Compound; System; Functional; Remark; Result
CH3OH* → CH2OH* + H* step on the Si-terminated PtSi(011) slab (axes b < a < c); -; RPBE//rev-vdW-DF2; -; "activation barrier from the adsorbed reactant 1.45 eV; energy of the transition state relative to the gas-phase reactant 1.20 eV"
dissociation of adsorbed SiH3N(CH3)2 into adsorbed SiH2N(CH3)2 and H on Mo(110); -; rev-vdW-DF2; "this method missed its lab check; it probably has a faster way to split"; "activation barrier from the adsorbed reactant 0.04 eV; energy of the transition state relative to the gas-phase reactant -2.96 eV"
reaction SiI* → I* + Si* on Si-terminated hexagonal MoSi2(10-11); -; RPBE//rev-vdW-DF2; the barrier may be too low, as DFT didn't follow the whole path; activation barrier from the adsorbed reactant 0.47 eV
reaction Co(Cp)* → Co* + (Cp)* on Si-terminated CoSi2(111); -; optB88-vdW//rev-vdW-DF2; the same calculation in rev-vdW-DF2 missed its lab check; activation barrier from the adsorbed reactant 1.29 eV
the reaction CH2CCHCCH2* → CH2CCHCCH* + H* on Al-terminated RuAl(100); -; r2SCAN+rVV10//rev-vdW-DF2; the same calculation in rev-vdW-DF2 missed its lab check; activation barrier from the adsorbed reactant 0.82 eV
reaction Ta((CH3)3CN)(N(CH3)2)2* → Ta(N(CH3)2)2* + (CH3)3CN* on Si-terminated TaSi2(10-12); -; r2SCAN+rVV10//rev-vdW-DF2; the same calculation in rev-vdW-DF2 missed its lab check; activation barrier from the adsorbed reactant 1.58 eV
Ta(NH)Cl2* → TaCl2* + NH* on the N-terminated ε-TaN(10-11) surface; -; RPBE//rev-vdW-DF2; "the saddle has no imaginary mode on a rigid slab; the barrier may be far too high, as the path may not begin at the reactant's lowest pose"; activation barrier from the adsorbed reactant 0.96 eV
dissociation of adsorbed BHOH into adsorbed BOH and H on W(110); -; rev-vdW-DF2; this method missed its lab check; activation barrier from the adsorbed reactant 0.17 eV
elementary step AlHF2* → AlHF* + F* at the Al/Ir-terminated (110) surface of IrAl; -; rev-vdW-DF2; "this method missed its lab check; a bond is so stretched that an adsorbate may be little more than its pieces; the saddle has no imaginary mode on a rigid slab"; activation barrier from the adsorbed reactant 1.13 eV
SiHOH* → SiOH* + H* on the Si-terminated tetragonal WSi2(112) surface; -; rev-vdW-DF2; "this method missed its lab check; the barrier may be too low, as DFT didn't follow the whole path"; activation barrier from the adsorbed reactant 0.64 eV
dissociation of adsorbed CH3C(O)2N into adsorbed CH3C(O)N and O on Cu(111); -; optB88-vdW//rev-vdW-DF2; the same calculation in rev-vdW-DF2 missed its lab check; activation barrier from the adsorbed reactant 0.08 eV
reaction (Cp)* → cyclo[CCHCHCHCH]* + H* on Rh(111) precovered with 9.9 O per nm²; simulation cell of 1.01 nm² in the surface plane; rev-vdW-DF2; "this method missed its lab check on clean surfaces' barriers; the layer rearranges into a higher form than its reference, and a lower one may exist; the search may have missed a lower arrangement of the layer"; "activation barrier from the adsorbed reactant 1.57 eV; reverse activation barrier from the separately adsorbed products 0.37 eV; energy of the transition state less that on the clean surface, both relative to the gas 1.78 eV"
reaction cyclo[CH2CH2CH2CH2CH2]* → cyclo[CH2CH2CH2CH2CH]* + H* on Si-terminated TiSi(210) (axes b < c < a); -; RPBE//rev-vdW-DF2; the reactant is unbound in this method, so this means little; activation barrier from the adsorbed reactant 1.31 eV
elementary step CH2NH* → CH2N* + H* at the Al/Co-terminated (110) surface of CoAl; -; RPBE//rev-vdW-DF2; -; "activation barrier from the adsorbed reactant 0.67 eV; energy of the transition state relative to the gas-phase reactant -0.43 eV"
CH3NCCH2* → CH3N* + CH2C* on Al/Ni-terminated NiAl(110); -; optB88-vdW//rev-vdW-DF2; the same calculation in rev-vdW-DF2 missed its lab check; "activation barrier from the adsorbed reactant 1.18 eV; energy of the transition state relative to the gas-phase reactant -0.73 eV"
elementary step SiH3I* → SiH2I* + H* at the Co/Si-terminated (100) surface of CoSi; -; optB88-vdW//rev-vdW-DF2; "the same calculation in rev-vdW-DF2 missed its lab check; it probably has a faster way to split"; "activation barrier from the adsorbed reactant 0.33 eV; energy of the transition state relative to the gas-phase reactant -1.63 eV"
cyclo[CH2CH2CH2CH2CH2CH2]* to cyclo[CH2CH2CH2CH2CH2CH]* + H* over Ru/Si-terminated CsCl-type RuSi(110); -; rev-vdW-DF2; this method missed its lab check; "activation barrier from the adsorbed reactant 1.05 eV; energy of the transition state relative to the gas-phase reactant 0.49 eV"
dissociation of adsorbed CH2 into adsorbed CH and H on Pt(111); -; optB88-vdW//rev-vdW-DF2; the same calculation in rev-vdW-DF2 missed its lab check; activation barrier from the adsorbed reactant 0.28 eV
cleavage of adsorbed SiClF into adsorbed SiF and one Cl adatom on the Si-terminated (021) face of TiSi2 in the C49 structure (lattice constants ordered a < c < b); -; RPBE//rev-vdW-DF2; -; activation barrier from the adsorbed reactant 0.83 eV
the reaction NbF2* → NbF* + F* on Si-terminated NbSi2(10-12); -; rev-vdW-DF2; "this method missed its lab check; the surface itself rearranges; the saddle has no imaginary mode on a rigid slab"; activation barrier from the adsorbed reactant 0.47 eV
the reaction CH2CH(CH)O* → CHCH(CH)O* + H* on Ir(211); -; rev-vdW-DF2; this method missed its lab check; activation barrier from the adsorbed reactant 0.47 eV
the reaction AlH(Cp)* → AlH* + (Cp)* on Al/Sc-terminated Al3Sc(111); -; rev-vdW-DF2; this method missed its lab check; activation barrier from the adsorbed reactant 0.58 eV
ring-opening step cyclo[C(CHC)CCCHCHCH]* -> CCHCHCHC(C)CHC* on the Ru(0001) surface; -; RPBE//rev-vdW-DF2; -; activation barrier from the adsorbed reactant 0.96 eV
CH3NH(ads) → CH3N(ads) + H(ads) on Al-terminated γ-TiAl(110); -; rev-vdW-DF2; this method missed its lab check; activation barrier from the adsorbed reactant 0.80 eV
Al(CH3)F* dissociation to AlF* + CH3* on Al3Ti(110)-Al; -; r2SCAN+rVV10//rev-vdW-DF2; "the same calculation in rev-vdW-DF2 missed its lab check; the top lies below the separated reactants or products"; activation barrier from the adsorbed reactant 0.57 eV
transfer of one hydrogen atom from adsorbed CH2NH2 to the Mo/N-terminated β-Mo2N(001) surface to leave adsorbed CHNH2; -; optB88-vdW//rev-vdW-DF2; "the same calculation in rev-vdW-DF2 missed its lab check; the program warned about an electronic state"; activation barrier from the adsorbed reactant 0.79 eV
the reaction CHCHCHCHC* → CCHCHCHC* + H* on Al-terminated θ-CuAl2(001); -; r2SCAN+rVV10//rev-vdW-DF2; the same calculation in rev-vdW-DF2 missed its lab check; activation barrier from the adsorbed reactant 0.98 eV
Al(CH3O)Cl* dissociation to AlCl* + CH3O* on Al3Ta(110)-Al; -; RPBE//rev-vdW-DF2; the saddle has no imaginary mode on a rigid slab; activation barrier from the adsorbed reactant 0.78 eV
the reaction CH3NCHC(CH2)O* → CH3NCC(CH2)O* + H* on Ni-terminated δ-Ni2Si(100) (axes b < a < c); -; RPBE//rev-vdW-DF2; -; activation barrier from the adsorbed reactant 1.07 eV
surface reaction SiHI* → SiH* + I* on the Si-terminated MnP-type RhSi(011) surface (axes b < a < c); -; rev-vdW-DF2; this method missed its lab check; activation barrier from the adsorbed reactant 0.28 eV
reaction Ti(NH3)(Cp)* → Ti(NH3)* + (Cp)* on N/Ti-terminated TiN(100); -; r2SCAN+rVV10//rev-vdW-DF2; the same calculation in rev-vdW-DF2 missed its lab check; activation barrier from the adsorbed reactant 1.90 eV
loss of one Br atom from adsorbed MoOBr to the surface, forming MoO* and Br*, on Si-terminated Mo3Si(110); -; rev-vdW-DF2; this method missed its lab check; activation barrier from the adsorbed reactant 0.61 eV